According to r2SCAN+U, K₂AgFeF₆ in Fm3̄m, No. 225 has a maximum atomic magnetic moment μ_max of 4.05 μB, a saturation magnetization of 0.00 T and a magnetic energy difference ΔE = E_other − EFM (lowest-energy other order) of -8 meV per magnetic atom.